DFT results

baddeleyite (ZrO2), As_Zr center, μ_tot(q = 0) = 1 μB, μ_tot(q = -1) = 0 μB; DD-r2SCAN (remark: one charge is never the lowest (negative U)); mass-weighted displacement ΔQ between the charge states (0/-1) 2.54 amu^½ Å; largest displacement of an atom between the charge states (0/-1) 0.34 Å
diamond cubic Si, Zn_Si–C_i center, M_tot = 1 μ_B at q = -1, M_tot = 0 μ_B at q = -2, metastable state at q = -1; DFT (r2SCAN) (remark: the same atoms are lower as another defect); mass-weighted displacement ΔQ between the charge states (-1/-2) 0.86 amu^½ Å; largest displacement of an atom between the charge states (-1/-2) 0.10 Å
tetragonal SrTiO3 (#140), v_Ti center, M_tot = 1 μ_B at q = -1, M_tot = 0 μ_B at q = -2, metastable state at q = -2; hybrid DFT (HSE06) (remark: one charge is never the lowest (negative U); depends on the cell's size; may include a distortion of the host itself); mass-weighted displacement ΔQ between the charge states (-1/-2) 3.04 amu^½ Å; largest displacement of an atom between the charge states (-1/-2) 0.28 Å
wurtzite AlN (P63mc), Ca on Al's site next to interstitial H, net spin 1 μB at charge -1 and 0 μB at charge -2; HISS (remark: one charge is never the lowest (negative U); the pair isn't bound at some charges); mass-weighted displacement ΔQ between the charge states (-1/-2) 1.63 amu^½ Å; largest displacement of an atom between the charge states (-1/-2) 0.27 Å